[HSE06 on r2SCAN geometries] amorphous indium gallium zinc oxide with an atomic ratio of In:Ga:Zn = 1:4:1, O atom (bonded to 3 Ga; 3.88 Å from the defect) at an O vacancy holding two H (charge +2; as one H on metal and a hydroxyl; the missing O was bonded to 2 Ga and 1 Zn; nearest metals Ga at 1.8 Å, Ga at 1.9 Å, Zn at 2.6 Å, Ga at 2.9 Å and Ga at 3.7 Å) (remark: such values missed their lab check; a learned potential made the glass): electric quadrupole coupling constant C_Q of the O-17 nucleus = 6.19 MHz
[r2SCAN] a-In-Ga-O (cation ratio In:Ga = 1:5), O atom (bonded to 3 Ga; 3.53 Å from the defect) at interstitial H (charge -1; as H on metal; nearest metals Ga at 1.5 Å, Ga at 2.7 Å, Ga at 2.8 Å, Ga at 2.9 Å and Ga at 3.1 Å) (remark: such values missed their lab check; a learned potential made the glass; usually not the lowest form at this charge): electric quadrupole coupling constant C_Q of the O-17 nucleus = 5.08 MHz, EFG asymmetry parameter η = 0.38
[r2SCAN] a-In-Ga-O (cation ratio In:Ga = 1:2), O atom (bonded to 2 In and 1 Ga; 2.99 Å from the defect) at interstitial H (charge +1; as a hydroxyl; nearest metals Ga at 2.5 Å, Ga at 2.6 Å, Ga at 2.8 Å, Ga at 2.9 Å and In at 3.1 Å) (remark: such values missed their lab check; a learned potential made the glass; includes a lasting rearrangement of the glass): electric quadrupole coupling constant C_Q of the O-17 nucleus = 5.35 MHz, EFG asymmetry parameter η = 0.44
[HSE06 on r2SCAN geometries] a-In-Ga-O (cation ratio In:Ga = 1:1), O atom (bonded to 2 In and 2 Ga; 2.99 Å from the defect) at an O vacancy with one H 3.0 Å away (charge +1; as H on metal; the missing O was bonded to 2 In and 2 Ga; the metals nearest to the vacant site are In at 2.2 Å, Ga at 2.4 Å, Ga at 2.4 Å, In at 2.8 Å and Ga at 3.4 Å) (remark: such values missed their lab check; a learned potential made the glass): electric quadrupole coupling constant C_Q of the O-17 nucleus = 3.86 MHz
[HSE06 on r2SCAN geometries] amorphous In-Ga-Zn oxide (In:Ga:Zn = 4:1:1), O atom (bonded to 3 In and 1 Ga; 3.37 Å from the defect) at an O vacancy holding two H (charge +2; as one H on metal and a hydroxyl; the missing O was bonded to 4 In; nearest metals In at 2.1 Å, In at 2.3 Å, In at 2.5 Å, In at 2.6 Å and Ga at 3.3 Å) (remark: such values missed their lab check; a learned potential made the glass): electric quadrupole coupling constant C_Q of the O-17 nucleus = -2.68 MHz
[r2SCAN] amorphous Ga-Zn oxide (Ga:Zn = 5:1), O atom (bonded to 3 Ga; 2.84 Å from the defect) at two interstitial H from a split H2 (charge 0; as one H on metal and a hydroxyl; the metals nearest to either H are Ga at 1.6 Å, Ga at 2.4 Å, Ga at 2.5 Å, Zn at 2.8 Å and Ga at 3.0 Å) (remark: such values missed their lab check; a learned potential made the glass): electric quadrupole coupling constant C_Q of the O-17 nucleus = 3.13 MHz, EFG asymmetry parameter η = 0.23
[HSE06 on r2SCAN geometries] amorphous In-Zn oxide (In:Zn = 5:1), O atom (bonded to 3 In at 2.05 to 2.06 Å), defect-free, quenched sample 5 (remark: such values missed their lab check; a learned potential made the glass): electric quadrupole coupling constant C_Q of the O-17 nucleus = 5.60 MHz
[r2SCAN] a-In-Zn-O (cation ratio In:Zn = 2:1), O atom (bonded to 2 In and 1 Zn at 1.98 to 2.27 Å), defect-free, melt-quenched sample 3 (remark: such values missed their lab check; a learned potential made the glass): electric quadrupole coupling constant C_Q of the O-17 nucleus = 1.89 MHz, EFG asymmetry parameter η = 0.86